Calculated properties

one O2 molecule on free-standing pristine graphene, in its physisorption well
functional: RPBE-D3(0) on r2SCAN+rVV10 geometries
total spin magnetic moment: 2 μB

CaAuSn (No. 44), r2SCAN structure, axes a < b < c
functional: PBEsol
a-axis ρ₀λ figure of merit in the constant-mean-free-path approximation: 31.0 ×10⁻¹⁶ Ω m²
ρ₀λ product along b (constant mean free path approximation): 16.3 ×10⁻¹⁶ Ω m²
ρ₀λ product along c (constant mean free path approximation): 36.0 ×10⁻¹⁶ Ω m²
ρ_0λ from the directionally averaged conductivity in the constant-mean-free-path approximation: 24.7 ×10⁻¹⁶ Ω m²

sinoite (Si2N2O), O vacancy adjacent to an O vacancy, charge +1, spin 1/2, about Cs symmetry, nucleus: N with 3 Si at 1.69 to 1.75 Å, 1.69 Å from the atom with the most spin, mean of 2 alike
functional: HSE06
remark: this charge is never the stable one
¹⁴N principal hyperfine coupling constant (smallest in magnitude): 9.06 MHz
intermediate-magnitude principal value of the ¹⁴N hyperfine tensor: 9.27 MHz
largest-magnitude principal value of the ¹⁴N hyperfine tensor: 17.5 MHz
core-polarization correction to the ¹⁴N Fermi-contact hyperfine coupling: -2.54 MHz

alpha-quartz SiO2 (No. 154), Cr substitutional on Si, charge 0, spin 1, about C2 symmetry, nucleus: O with 2 Si at 1.61 Å, 4.04 Å from the atom with the most spin, mean of 2 alike
functional: r2SCAN on HSE06 geometries
¹⁷O NQCC: -5.06 MHz
net spin within the atom's Voronoi cell: 0.001 electrons

gas-phase dissociative electron attachment e⁻ + FeMe → Fe + CH3⁻
functional: B2GP-PLYP-D3(BJ)//ωB97X-D3(BJ)
remark: not checked against measurements; spin-contaminated
0 K thermochemical threshold energy: 1.50 eV

antipolar Hf0.5Zr0.5O2 (orthorhombic, Pbca, No. 61) with cation-site occupancies of 6.25% Gd and 3.12% Ge and a compensating O-site vacancy fraction of 1.56%, stress-free, one quasi-random Zr15Hf14Gd2GeO63 cell
functional: HSE06 on r2SCAN+rVV10 geometries
remark: not checked against measurements; 4f levels left out
computed bandgap energy (counting any defect levels): 5.33 eV

a-InGaZnO4 at a low density of 5.24 g/cm³, Ga atom (bonded to 4 O; 2.71 Å from the defect) at interstitial H (charge -1; as a hydroxyl; nearest metals Ga at 2.5 Å, Ga at 2.7 Å, In at 2.7 Å, Ga at 3.3 Å and Zn at 3.3 Å)
functional: HSE06 on r2SCAN geometries
remark: such values missed their lab check; a learned potential made the glass; metals trap two of the electrons, and in HSE06 such forms are almost never as stable as charge +1; includes a lasting rearrangement of the glass
⁷¹Ga quadrupolar coupling constant C_Q: 7.2 MHz

the gas-phase ion-pair formation e⁻ + Co(OH)2 → Co(OH)⁺ + OH⁻ + e⁻
functional: B2GP-PLYP-D3(BJ)//ωB97X-D3(BJ)
remark: not checked against measurements
0 K thermochemical threshold energy: 10.58 eV

NH2 adsorbed on bare Pd(111), coverage 0.95 per nm², intact
functional: vdW-DF2
remark: the same calculation in r2SCAN+rVV10 missed its lab check
ΔE_ads (negative means binding): -2.13 eV

wurtzite AlN with C replacing N at the 180° domain wall on (21-30), an IDB* with a kink every 2½ cells, whose step moves those kinks, charge -1, one defect per 123 Å² of wall
functional: HSE06 on r2SCAN+rVV10 geometries
remark: not checked against measurements; uncorrected for its images' field, which can attract the wall
defect–domain-wall binding energy (positive = attractive): 0.012 eV
energy difference between the two domains (absolute value): 0.000 eV

corundum (Al2O3), Ga substitutional on Al, net spin 1 μB at charge +1 and 0 μB at charge 0
functional: HISS
mass-weighted lattice relaxation ΔQ between the +1 and 0 charge states: 2.05 amu^½ Å
maximum atomic displacement between charge states +1 and 0: 0.19 Å

monoclinic HfO2 (No. 14), Se substitutional on O, on the 4e site with 3 Hf + 1 O neighbours at a mean 2.19 Å, in the growth that favours it most, with chemical potentials relative to the elements of 0 eV for Se and -3.38 eV for O
functional: r2SCAN with HSE06 band edges
remark: not checked against measurements
defect formation energy E^f for a mid-gap Fermi level: 3.36 eV

gas-phase dissociative attachment (e + In(OH2) → H2O + In⁻)
functional: B2GP-PLYP-D3(BJ)//ωB97X-D3(BJ)
remark: not checked against measurements; an atom's spin-orbit lowering may be too small
0 K thermochemical threshold energy: -0.10 eV

the gas-phase silylation Ni(CH2CHCH2)2 + SiH4 → Ni(CH2CHCH2)(SiH3) + CH3CHCH2
functional: ωB97X-D3(BJ)
distance between the Ni and C atoms of the reacting bond in the first reactant: 1.97 Å
MBO(Ni–C) for the reacting bond in the first reactant: 1.75
q(Ni) (Hirshfeld, reactant 1): 0.10 e
separation between the H and Si atoms of the second reactant's reacting bond: 1.48 Å
Mayer bond order in reactant 2 of the H–Si bond involved in the reaction: 0.96

a regular O atom near the interface of amorphous Al2O3 on amorphous InGaZn4O7, 1.9 Å into the amorphous Al2O3 from interface 1, total charge +1, reaction: O-H → H on another O, sought towards the channel's middle
functional: r2SCAN + harmonic transition-state theory
remark: one path at one site in one model; only H's modes are counted; no tunnelling; not checked against measurements
k_H/k_D for the forward reaction at 125 °C: 3.1
k_H/k_D for the forward reaction at 400 °C: 2.2

cyclo[CCHCHCHCHCHCHCH] adsorbed on θ-phase CuAl2(001) with Al termination
functional: r2SCAN+rVV10//rev-vdW-DF2
remark: the same calculation in rev-vdW-DF2 missed its lab check
formation energy referenced to gas-phase CH4 and H2: 10.18 eV